Computed values

| compound | case | functional | remark | result |
|---|---|---|---|---|
| clean (110) surface of tungsten | WF6 adsorbed on a full inhibitor layer of aniline (bound by aniline → C6H6N* + ½ H2; 2.7 per nm²), 1.48 nm² cell, gas at 10 Pa | transition-state theory on optB88-vdW//r²SCAN+rVV10 | not checked against measurements; the adsorbed precursor is ionized, so this holds only at about one per cell; with estimated vibrations | base-10 logarithm of the equilibrium fractional coverage of the intact adsorbate at 400 °C, without reactions -3.5 |
| clean (0001) surface of ruthenium | reaction Ru(acac)2(CO)2 → Ru(acac)2(CO)* + CO* (Ru(acac)2(CO)2 = bis(acetylacetonato)dicarbonylruthenium) at a full inhibitor layer of bis(dimethylamino)dimethylsilane (bound by SiMe2(NMe2)2 → SiC6H17N2* + ½ H2; 1.9 per nm²), 1.57 nm² cell | optB88-vdW//r²SCAN+rVV10 | not checked against measurements; from a constrained structure, not a true saddle; the inhibitors move aside, over an unknown barrier; the top may be a constrained point on the way into the layer; the top may be too high | apparent activation energy relative to the separated reactants 1.07 eV; change in transition-state energy due to the inhibitor (inhibited − uninhibited, most favorable site on each) 3.94 eV |
| amorphous HfO2 with no terminating surface groups | reaction Ru(dmbd)(CO)3 → Ru(dmbd)(CO)2* + CO (Ru(dmbd)(CO)3 = tricarbonyl(2,3-dimethylbutadiene)ruthenium), 1.19 nm² cell | HSE06-D3(BJ)//r²SCAN+rVV10 | not checked against measurements; one patch of a glass that a learned potential made | reaction energy from the separated reactants to the adsorbed products -0.36 eV; ΔE, separated reactants → separated products -0.36 eV; energy of desorption of the volatile product 0.00 eV |
| non-crystalline SiO2 with 4.1 surface OH groups per square nanometer | HfCl4 adsorbed on a full inhibitor layer of phenylphosphonic acid (bound by PhPO3H2 + OH* → PC6H6O3* + H2O; 3.4 per nm²), 1.45 nm² cell | transition-state theory on rev-vdW-DF2//r²SCAN+rVV10 | not checked against measurements; one patch of a glass that a learned potential made; the slab has a lower form; with estimated vibrations | Arrhenius activation energy E_a,des for desorption of the intact molecule, T = 250 °C 1.16 eV; 150 °C rate constant for desorption as the intact molecule, as log10(k/s⁻¹) 4.2; 250 °C rate constant for desorption as the intact molecule, as log10(k/s⁻¹) 6.8; 350 °C rate constant for desorption as the intact molecule, as log10(k/s⁻¹) 8.6 |